DFT results

formula; space group; case; theory; result; experiment
Nd₂Zn₁₅Ge₂; R3̄m; -; DFT-PBEsol; "D_calc 7.73 g/cm^3; signed distance to the hull of all other phases (positive above) 52 meV atom⁻¹; DOS(E_F) 0.26 per eV per atom"; -
AuSi; Cmcm; -; DFT-r2SCAN; "D_calc 8.49 g/cm^3; signed distance to the hull of all other phases (positive above) 1 meV atom⁻¹; E_coh per atom 4.06 eV atom⁻¹; DOS(E_F) 0.04 per eV per atom"; -
ZnCoFe4O8; F-43m; -; r²SCAN+U; "D_calc 5.23 g/cm^3; signed distance to the hull of all other phases (positive above) 6 meV atom⁻¹"; -
Sc₇Hf₁₆VN₁₆; Fmmm; nonmagnetic calculation; DFT-r2SCAN; "D_calc 10.33 g/cm^3; E_coh per atom 6.83 eV atom⁻¹; DOS(E_F) 0.423 per eV per atom"; -
CaZnSi₃O₈; P1̄; -; DFT-r2SCAN; "D_calc 3.13 g/cm^3; signed distance to the hull of all other phases (positive above) 4 meV atom⁻¹; E_coh per atom 6.01 eV atom⁻¹"; -
alpha-HfW₂O₈; -; -; DFT-r2SCAN; "D_calc 5.80 g/cm^3; signed distance to the hull of all other phases (positive above) 40 meV atom⁻¹; E_coh per atom 6.77 eV atom⁻¹"; -
Hf₃Zr₂Ge₃; P6₃/mcm; -; DFT-r2SCAN; "D_calc 10.06 g/cm^3; signed distance to the hull of all other phases (positive above) 27 meV atom⁻¹; E_coh per atom 6.04 eV atom⁻¹; DOS(E_F) 0.41 per eV per atom"; -
Co₃AgN; Pm3̄m; -; DFT-r2SCAN; "D_calc 8.90 g/cm^3; signed distance to the hull of all other phases (positive above) 107 meV atom⁻¹; E_coh per atom 4.26 eV atom⁻¹; DOS(E_F) 0.32 per eV per atom"; -
Y6Ir2O; C2/m; -; DFT-r2SCAN; "D_calc 7.28 g/cm^3; signed distance to the hull of all other phases (positive above) 69 meV atom⁻¹; E_coh per atom 5.83 eV atom⁻¹; DOS(E_F) 0.68 per eV per atom"; -
LiCa₂₄Mg₇O₃₂; Fmmm; -; r²SCAN0; "D_calc 3.40 g/cm^3; signed distance to the hull of all other phases (positive above) 120 meV atom⁻¹"; -
TaMoO₄; Cmmm; -; r²SCAN+U; "D_calc 7.87 g/cm^3; signed distance to the hull of all other phases (positive above) 30 meV atom⁻¹"; -
CsSmZnTe₃; Cmcm; -; r²SCAN+rVV10; "D_calc 5.56 g/cm^3; signed distance to the hull of all other phases (positive above) -14 meV atom⁻¹"; density 5.575 g/cm³ (orthorhombic, 153 K, calculated from X-ray cell)
Ce₂MgSi₂; P4/mbm; -; DFT-r2SCAN; "D_calc 4.99 g/cm^3; signed distance to the hull of all other phases (positive above) -60 meV atom⁻¹; E_coh per atom 4.47 eV atom⁻¹; DOS(E_F) 0.62 per eV per atom"; -
ordered Ba₀.₅Ca₀.₅Cl₂; P2/c; -; r²SCAN+rVV10; "D_calc 2.97 g/cm^3; signed distance to the hull of all other phases (positive above) 28 meV atom⁻¹; E_coh per atom 4.51 eV atom⁻¹"; -
LaGa₆; P4/nbm; -; r²SCAN+rVV10; "D_calc 6.60 g/cm^3; signed distance to the hull of all other phases (positive above) 14 meV atom⁻¹; E_coh per atom 3.62 eV atom⁻¹; DOS(E_F) 0.16 per eV per atom"; -
FeCo4Ga; P3m1; -; DFT-r2SCAN; "D_calc 8.73 g/cm^3; signed distance to the hull of all other phases (positive above) 33 meV atom⁻¹; E_coh per atom 4.54 eV atom⁻¹; DOS(E_F) 0.69 per eV per atom"; -
TiTaSbO₆; P1̄; -; r²SCAN+U; "D_calc 6.70 g/cm^3; signed distance to the hull of all other phases (positive above) 7 meV atom⁻¹"; -
Zn₃BeTe₄; P4̄3m; -; DFT-r2SCAN; "D_calc 5.50 g/cm^3; signed distance to the hull of all other phases (positive above) 12 meV atom⁻¹; E_coh per atom 2.69 eV atom⁻¹"; -
PrRhIn; P6̄2m; -; DFT-r2SCAN; "D_calc 8.72 g/cm^3; signed distance to the hull of all other phases (positive above) 7 meV atom⁻¹; DOS(E_F) 0.73 per eV per atom"; -
Th; Fm3̄m; -; DFT-r2SCAN; "D_calc 12.04 g/cm^3; E_coh per atom 5.94 eV atom⁻¹; DOS(E_F) 1.155 per eV per atom"; density 11.68 g/cm³ (single crystal, 340 K), cohesive energy 575.3 kJ/mol (enthalpy of atomisation)
Sc₈Ga₄C₃N; R3̄m; nonmagnetic calculation; DFT-r2SCAN; "D_calc 4.28 g/cm^3; E_coh per atom 5.28 eV atom⁻¹; DOS(E_F) 0.231 per eV per atom"; -
SrW₂O₆; Pnma; -; DFT-HSE06; "D_calc 7.73 g/cm^3; signed distance to the hull of all other phases (positive above) 99 meV atom⁻¹"; -
KPt₅; P6/mmm; -; DFT-r2SCAN; "D_calc 15.09 g/cm^3; E_coh per atom 5.00 eV atom⁻¹; DOS(E_F) 0.79 per eV per atom"; -
La₇Y₂₄GaO₄₈; R3̄; -; DFT-HSE06; "D_calc 5.33 g/cm^3; signed distance to the hull of all other phases (positive above) 45 meV atom⁻¹"; -